Within DFT-r2SCAN, the (001) facet of Ti2BN (Cmcm) (film thickness 7.5 Å) is found to have a surface formation energy of 3.00 J/m².
Within PET-OMat-S (machine-learned potential), MgScCu2 (Fm-3m) is found to have a softest optical mode frequency at q = 0 (negative if unstable) of 96.29 1/cm.
Within DFT-PBEsol, double perovskite MgLa2TiO6 is found to have a calculated largest eigenvalue gap in the neighborhood of the Fermi level of 3.257 eV and a calculated E_LUMO − E_HOMO of 3.257 eV.
Within HSEsol, the (001) facet of Mo2IrNiGe2 (P-4m2) (film thickness 18.9 Å) is found to have a net magnetic moment μ of 0.33 μB per atom.
Si6CSn3Ge2 (C2) was studied in DFT-r2SCAN, where its ρ equals 4.358 g/cm^3, its mean distance to the closest neighbouring atom equals 2.268 Å, its cell length a equals 12.51 Å, its b lattice parameter equals 5.549 Å, its unit-cell edge length c equals 7.918 Å and its interaxial angle β in the conventional cell equals 109.0 °.
Within DFT-PBEsol, a neutral Ga self-interstitial in Ca2AgGa6Sn (P-4m2) (supercell size: 30 atoms) is found to have a density of states within about 0.4 eV of the Fermi energy of 0.348 states/eV per atom.
Within M05-2X, I replacing Cl (2-fold site) in tetragonal perovskite cesium strontium chloride (1/18 substitution) is found to have a calculated largest eigenvalue gap in the neighborhood of the Fermi level of 8.262 eV and a calculated E_LUMO − E_HOMO of 8.262 eV.
Sb substituting for Ru in RuO2 (Pa-3) (1 in 8) was studied in SOGGA, where its density of states within about 0.4 eV of the Fermi energy equals 0.582 states/eV per atom.
Within DFT-PBEsol, Cu replacing Au in CaPdAuAg (I-4m2) (1/8 substitution) is found to have a substitution energy E_sub of 1.04 eV.
ScInSi2O7 (Imma) was studied in DFT-PBEsol, where its formation enthalpy equals -2.76 eV per atom.
The (100) facet of Rb2NiCl5 (I4mm) (film thickness 7.0 Å) was studied in PBEsol+SOC (remark: doubtful: it includes the strain energy of another functional's geometry), where its surface formation energy equals 0.12 J/m².
Gd replacing Ti in rhombohedral barium titanate (1/7 substitution) was studied in DFT-HSE06, where its calculated largest eigenvalue gap in the neighborhood of the Fermi level equals 3.761 eV, its calculated E_LUMO − E_HOMO equals 0.000 eV, its net magnetic moment of the simulation cell (spin only) equals 6 μB and its largest local magnetic moment (spin contribution) equals 6.831 μB. In experiments on undoped BaTiO3 (tetragonal perovskite), the band gap is 3.2 eV (approximate value).